First-principles data

formula	space group	system	functional	remark	result
PbSnTe2	R3m	(11-20) surface, 4.4 Å film	DFT-HSE06	-	calculated minimum direct energy gap 1.308 eV
BaIrGa6	P4/mmm	K substituting for Ba, 1 in 4	vdW-DF2	-	mean density of states in a window of roughly ±0.4 eV centred on EF 0.397 states/eV per atom
PbSnS2	Pmmn	(100) surface, 8.2 Å film	vdW-DF-cx	-	calculated minimum direct energy gap 1.083 eV
ordered GeSe0.25Te0.75	Pm	-	DFT-HSE06	doubtful	calculated bandgap 0.52 eV
GaAl5N5P	R3	C substituting for N (site 2 of 3), 1 in 10	DFT-r2SCAN	-	calculated maximum bandgap in the neighbourhood of the Fermi energy 2.354 eV; calculated energy gap between occupied and unoccupied states 0.000 eV
Sr3CuPtO6	C2/c	Nb incorporated on the Pt sublattice, 1-in-4 replacement	DFT-r2SCAN	not the ground state; doubtful	substitutional energy -6.75 eV
Ca2PtP	-	(010) film, about 9 Å thick (on the ordered crystal's own axes), with Ba for the outermost Ca	DFT-PBEsol	-	mean distance to the closest neighbouring atom 2.701 Å; z_max − z_min of the atomic positions 7.041 Å; distance from a substituent to the closest unsubstituted atom of the slab 3.084 Å
TiRuRhZn	-	(110)-oriented film, thickness t ≈ 8 Å	DFT-HSE06	-	calculated bandgap 0.00 eV